First-principles data

lithium iridium bismuth oxide (LiIrBi₂O₆) (R3, rhombohedral), Sn atom occupying a Bi lattice site (site 1 of 2), 1 out of 8
functional: r²SCAN
a-axis lattice constant: 5.553 Å
lattice constant c: 14.20 Å
⟨d⟩ from the doped site to its 6 NNs: 2.122 Å
volumetric strain based on volume per atom: 0.156 %